## wurtzite MgSe [P63mc], (10-10) surface, 14.6 Å film
PBEsol+D3 results
remark: doubtful: it includes the strain energy of another functional's geometry
surface formation energy: 0.6 J m⁻²